Si: silicon with 2 Na and 1 H added, and 1 Si removed, in charge state −1, structure f332b5; PBEsol; total energy change from the initial state -0.77 eV